optPBE-vdW run on HfZrPt16 (space group C2/m) (remark: doubtful: it includes the strain energy of another functional's geometry) finished: mixing energy relative to HfPt8 and ZrPt8 in the I4/mmm structure = 0.039 meV per atom